First-principles data

Task: estimate the r²SCAN+rVV10 result for Cs$_{4}$K$_{3}$NaBr$_{8}$ (R-3m, No. 166).
Answer: m$_{h}$* (ab plane) 4.1 m₀ and m$_{h}$* along c 3.6 m₀

Q: What does DFT (r2SCAN) give for SrCuSi2 (P21/m)?
A: The plasma frequency is 3.55 eV, the Fermi velocity v$_{F}$ (rms) is 6.06 ×10⁵ m/s, the ρ$_{0λ}$ product is 25.4 ×10⁻¹⁶ Ω m², the minimum plasma frequency is 2.29 eV, the Drude plasma energy (maximum over directions) is 4.98 eV and the resistivity–mean free path product along the best axis is 13.7 ×10⁻¹⁶ Ω m².

Task: estimate the DFT (r2SCAN) result for La2Mg4CuAu (Amm2).
Answer: stiffness coefficient c$_{44}$ 30.0 GPa, stiffness coefficient c$_{55}$ 26.0 GPa and stiffness coefficient c$_{66}$ 46.6 GPa

Q: What does hybrid DFT (HSE06) give for barium hydroxybromide (P6$_{3}$mc, No. 186)?
A: The computed VBM–CBM gap is 5.84 eV.

Task: estimate the r²SCAN+U result for BiNiV$_{2}$O$_{8}$ (P-3m1, No. 164).
Answer: Curie temperature 109 K, mean-field ordering temperature 338 K, θ$_{CW}$ 338 K, energy span of the magnon dispersion 114 meV, quadratic spin-wave dispersion coefficient 88 meV Å² and micromagnetic exchange constant 0.64 pJ/m

Q: What does r²SCAN+rVV10 give for In$_{5}$Br$_{4}$Cl (R-3m, No. 166)?
A: The m$_{n}$* parallel to the (001) plane is 0.34 m₀ and the electron mass parallel to the c-axis is 0.21 m₀.

Q: What does DFT (r2SCAN) give for Ca$_{2}$Cu (C2/m, No. 12)?
A: The ΔE$_{f}$ is -0.06 eV per atom.

Q: What does DFT (r2SCAN) give for W$_{2}$CuP$_{3}$ (C2/m, No. 12)?
A: The W-5d N(E$_{F}$) per eV per W atom is 0.65, the Cu-3d N(E$_{F}$) per eV per Cu atom is 0.087 and the P-3p N(E$_{F}$) per eV per P atom is 0.16.

Task: estimate the DFT (r2SCAN) result for YNi$_{4}$Rh$_{2}$ (I4/mmm, No. 139).
Answer: plasma frequency 3.58 eV, Fermi velocity v$_{F}$ (rms) 2.90 ×10⁵ m/s, ρ$_{0λ}$ product 12.6 ×10⁻¹⁶ Ω m², minimum plasma frequency 2.74 eV, Drude plasma energy (maximum over directions) 4.85 eV and resistivity–mean free path product along the best axis 8.06 ×10⁻¹⁶ Ω m²

Q: What does r²SCAN+U give for Ca2CoNbO6 (P21/m)?
A: The magnitude of C$_{Q}$(Nb) is 38.6 MHz and the highest Nb NQR frequency is 6.42 MHz.

Task: estimate the DFT (r2SCAN) result for SmCuSn (P63/mmc).
Answer: Sm 5d electron count per atom (filled states) 2.2, band center ε_5d − E$_{F}$ of occupied Sm states -2.33 eV, Cu 3d electron count per atom (filled states) 9.7, band center ε_3d − E$_{F}$ of occupied Cu states -3.15 eV, Sn 5s electron count per atom (filled states) 1.4 and band center ε_5s − E$_{F}$ of occupied Sn states -7.83 eV

Task: estimate the DFT (r2SCAN) result for ScHfCu$_{4}$ (P4/mmm, No. 123).
Answer: Sc 3d electron count per atom (filled states) 2.0, band center ε_3d − E$_{F}$ of occupied Sc states -2.23 eV, Hf 5d electron count per atom (filled states) 3.4, band center ε_5d − E$_{F}$ of occupied Hf states -2.65 eV, Cu 3d electron count per atom (filled states) 9.7 and band center ε_3d − E$_{F}$ of occupied Cu states -3.48 eV